Computed values

1. β-phase Si3N4 (0001) surface with areal densities of 6.0 NH2/nm² and 6.0 NH/nm², band of the N-H stretch of weakly hydrogen-bonded NH bonded to two Si (one mode per cell) at the reacting site before the step N-H* + Ru(EtCp)(dmpd) → N-Ru(EtCp)* + Hdmpd (dmpd = 2,4-dimethylpentadienyl), 1.5 nm² supercell: r2SCAN+rVV10 (remark: such values missed their lab check in r2SCAN+rVV10) harmonic wavenumber 3395 cm-1, harmonic wavenumber with D in place of H 2480 cm-1
2. clean (111) surface of copper, band of the umbrella of CH3 bonded to Si (3 modes per cell) at the reacting site after the step SiMe3(NMe2) → SiMe3* + NMe2*, 0.9 nm² supercell: r2SCAN+rVV10 (remark: such values missed their lab check in r2SCAN+rVV10; the product may have lower forms) harmonic wavenumber (intensity-weighted mean) 1249 cm-1, harmonic wavenumber with D in place of H 972 cm-1
3. (0001)-oriented α-Al2O3 with a hydroxylated surface (15.3 bridging OH sites/nm²), gain peak (mostly the O-H stretch of weakly hydrogen-bonded OH bonded to two Al; the 3rd highest in wavenumber of 3 such) in the infrared difference spectrum (after less before, reacting groups only, field normal to the surface, 20 cm-1 line width) of the step Ru(dmbd)(CO)3 → Ru(dmbd)(CO)2* + CO (dmbd = 2,3-dimethylbutadiene), 1.4 nm² supercell: r2SCAN+rVV10 (remark: such values missed their lab check in r2SCAN+rVV10; the product may have lower forms) harmonic wavenumber 3714 cm-1
4. α-cristobalite SiO2(101) with 4.9 single silanols per nm², band of the rock of CH3 bonded to two Al (the lower in wavenumber of 2 such; one mode per cell) at the reacting site after the step O-SiMe3* + Al2Me6 → O-Al2Me5* + SiMe4 (earlier: SiMe3(NMe2) binds at O-H and loses NMe2 as HNMe2), 1.6 nm² cell: r2SCAN+rVV10 (remark: such values missed their lab check in r2SCAN+rVV10; the product may have lower forms) harmonic wavenumber 813 cm-1
5. 2×1-reconstructed (100) face of silicon with one hydrogen atom chemisorbed on every dimer atom, band of the skeletal bend at C bonded to three C and N (mixed with the rock of CH3 bonded to C; skeletal bend at Mo bonded to three N and Si; the higher in wavenumber of 2 such; one mode per cell) at the reacting site after the step Si-H* + Mo(NtBu)2(NMe2)2 → Si-Mo(NtBu)2(NMe2)* + HNMe2, 1.2 nm² supercell: r2SCAN+rVV10 (remark: the product may have lower forms) harmonic wavenumber 467 cm-1, harmonic wavenumber with D in place of H 415 cm-1
6. wurtzite GaN in P63mc, F interstitial next to a Be-on-Ga substitution, charge 0, C1 symmetry, local vibrational mode: the 2nd highest of 5: PBEsol at r2SCAN's lattice (remark: may lie within the host's longitudinal optical band) harmonic wavenumber 752 cm-1
7. monoclinic HfO2(001) after amination, bearing bridging NH2 at 3.8 nm⁻² and bridging OH at 3.8 nm⁻², band of the bend of NH bonded to two Hf and Mo (the higher in wavenumber of 2 such; one mode per cell) at the reacting site after the step N-H* + MoO2Cl2 → N-MoO2Cl* + HCl, 1.1 nm² supercell: rev-vdW-DF2 (remark: such values missed their lab check in r2SCAN+rVV10; the product may have lower forms) harmonic wavenumber 852 cm-1
8. clean (111) surface of rhodium, band of the Co-C stretch of C bonded to Co, O and three Rh (mixed with the skeletal bend at Rh bonded to C, O and 9 Rh; the lower in wavenumber of 2 such; one mode per cell) at the reacting site after the step CoCp(CO)2 → Co(C5H5)(CO)* + CO*, 1.0 nm² supercell: rev-vdW-DF2 (remark: such values missed their lab check in r2SCAN+rVV10; the product may have lower forms) harmonic wavenumber 452 cm-1
9. Ge-I, O interstitial next to S on a lattice site, at the measured lattice, charge +1, Cs symmetry, local vibrational mode: the 2nd highest of 3: PBEsol (remark: the cell may be too small) harmonic wavenumber (64-site cell, one k-point) 432 cm-1
10. cubic Y2O3, N-on-O substitution next to a N-on-O substitution, charge +2, C2 symmetry, local vibrational mode: the only one, mainly a stretch of N-N: RPBE at r2SCAN's lattice (remark: its lab check passed, but had no case like this) harmonic wavenumber 1407 cm-1
11. cubic InP in F-43m, H interstitial next to a P-on-In antisite, charge +1, C3v symmetry, local vibrational mode: the 2nd highest of 9 found about its light atoms, a bend or wag of H across its bond to P, 2-fold degenerate: RPBE at r2SCAN's lattice (remark: further local modes may be missing) harmonic wavenumber (64-site cell, one k-point) 709 cm-1
12. pristine wurtzite ZnO(10-10) surface, band of the antisymmetric Hf-O stretch of O bonded to Hf and three Zn (mixed with the Zn-O stretch of O bonded to Hf and three Zn; one mode per cell) at the reacting site after the step HfCl4 → HfCl3* + Cl*, 1.3 nm² supercell: rev-vdW-DF2 (remark: such values missed their lab check in r2SCAN+rVV10; the product may have lower forms; less sure, as it couples to atoms that were held) harmonic wavenumber 519 cm-1